HSE run on interstitial carbon near the 4H-SiC(1-100)/SiO2 interface, 5.7 Å into the amorphous SiO2 from interface 1, bonded to 1 O + 1 Si at charge +2, bonded to 1 O + 2 Si at charge -2 (remark: one site in one model; this method missed its lab check) finished: isotropic C-13 hyperfine coupling of the atom with the most spin at charge state +1 = 262.2 MHz